First-principles data

InAlP2 (P-4m2) at a substitutional Ge doping level of 1.4×10²¹/cm³ (12.5% of In positions), ordered alloy, periodic dopants in charge state q = 0, undoped lattice parameters from r2SCAN, w/o SOC by HSE06 on r2SCAN geometries (remark: not checked against measurements) → Ge character of the CBM 8.5 %, conduction band edge spin splitting (minority minus majority) 0.057 eV